Calculated properties

Task: estimate the CCSD(T)//ωB97X-D3(BJ) result for the gas-phase dissociative electron attachment e⁻ + SiBr(OMe)3 → Si(OMe)3 + Br⁻ (remark: not checked against measurements).
Answer: reaction threshold energy from thermochemistry at 0 K 1.16 eV

Task: estimate the PBE0-D3(BJ)//ωB97X-D3(BJ) result for the gas-phase dissociative ionization e⁻ + Mo(vtms)(CO)5 → Mo(CO)5 + SiMe3(vinyl)⁺ + 2 e⁻ (vtms: vinyltrimethylsilane) (remark: not checked against measurements).
Answer: reaction threshold energy from thermochemistry at 0 K 10.15 eV

Q: What does B2GP-PLYP-D3(BJ)//ωB97X-D3(BJ) give for F⁻ loss from gaseous NbF₅(py) upon electron attachment to leave NbF₄(py) (py: pyridine) (remark: not checked against measurements)?
A: The reaction threshold energy from thermochemistry at 0 K is 2.09 eV.

Q: What does ωB97M-V//ωB97X-D3(BJ) give for the gas-phase dissociative electron attachment e⁻ + Mg(EtCp)F → MgF⁻ + EtCp (remark: not checked against measurements)?
A: The reaction threshold energy from thermochemistry at 0 K is 2.08 eV.

Task: estimate the CCSD(T)//ωB97X-D3(BJ) result for dissociative electron attachment to gas-phase SnCl₄(OH₂) yielding Cl⁻ and SnCl₃(OH₂) (remark: not checked against measurements).
Answer: reaction threshold energy from thermochemistry at 0 K -0.02 eV

Q: What does PBE0-D3(BJ)//ωB97X-D3(BJ) give for the gas-phase ion-pair formation e⁻ + Mo(vtms)(CO)5 → Mo(CO)5⁻ + SiMe3(vinyl)⁺ + e⁻ (vtms: vinyltrimethylsilane) (remark: not checked against measurements)?
A: The reaction threshold energy from thermochemistry at 0 K is 8.14 eV.

Task: estimate the ωB97M-V//ωB97X-D3(BJ) result for the gas-phase dissociative ionization e⁻ + CrO2(NMe2)2 → CrO(NMe2)2 + O⁺ + 2 e⁻ (remark: not checked against measurements; the double hybrid and the other functionals disagree).
Answer: reaction threshold energy from thermochemistry at 0 K 18.34 eV

Q: What does ωB97M-V//ωB97X-D3(BJ) give for the gas-phase dissociative electron attachment e⁻ + ScEt2(NH2) → ScEt(NH2) + C2H5⁻ (remark: not checked against measurements)?
A: The reaction threshold energy from thermochemistry at 0 K is 3.13 eV.

Task: estimate the PBE0-D3(BJ)//ωB97X-D3(BJ) result for the gas-phase ion-pair formation e⁻ + YCp2(SiH3) → YCp(SiH3)⁺ + Cp⁻ + e⁻ (remark: not checked against measurements).
Answer: reaction threshold energy from thermochemistry at 0 K 8.37 eV

Q: What does r2SCAN-D4//ωB97X-D3(BJ) give for the gas-phase dissociative electron attachment e⁻ + ScEt2(NH2) → ScEt2⁻ + NH2 (remark: not checked against measurements)?
A: The reaction threshold energy from thermochemistry at 0 K is 3.61 eV.

Q: What does PBE0-D3(BJ)//ωB97X-D3(BJ) give for the gas-phase dissociative electron attachment e⁻ + Hf(NMe2)3(NSi2H6) → Hf(NMe2)3 + NSi2H6⁻ (remark: not checked against measurements)?
A: The reaction threshold energy from thermochemistry at 0 K is 2.15 eV.

Task: estimate the PBE0-D3(BJ)//ωB97X-D3(BJ) result for the gas-phase ion-pair formation e⁻ + P(NHMe)3 → P(NHMe)2⁺ + NHMe⁻ + e⁻ (remark: not checked against measurements).
Answer: reaction threshold energy from thermochemistry at 0 K 8.46 eV

Q: What does B2GP-PLYP-D3(BJ)//ωB97X-D3(BJ) give for the gas-phase dissociative ionization e⁻ + MnCp(CO)2(PH3) → MnCp(CO)2 + PH3⁺ + 2 e⁻ (remark: not checked against measurements; the double hybrid and the other functionals disagree; a ground state's spin is unsure; spin-contaminated)?
A: The reaction threshold energy from thermochemistry at 0 K is 12.48 eV.

Task: estimate the B2GP-PLYP-D3(BJ)//ωB97X-D3(BJ) result for the gas-phase dissociative ionization e⁻ + YH(OiPr)2 → Y(OiPr)2⁺ + H + 2 e⁻ (remark: not checked against measurements).
Answer: reaction threshold energy from thermochemistry at 0 K 8.13 eV

Task: estimate the B2GP-PLYP-D3(BJ)//ωB97X-D3(BJ) result for the gas-phase ion-pair formation e⁻ + YCp2(SiH3) → YCp2⁺ + SiH3⁻ + e⁻ (remark: not checked against measurements).
Answer: reaction threshold energy from thermochemistry at 0 K 6.34 eV

Task: estimate the CCSD(T)//ωB97X-D3(BJ) result for the gas-phase dissociative electron attachment e⁻ + La(OH)(OEt)2 → La(OEt)2⁻ + OH (remark: not checked against measurements).
Answer: reaction threshold energy from thermochemistry at 0 K 4.34 eV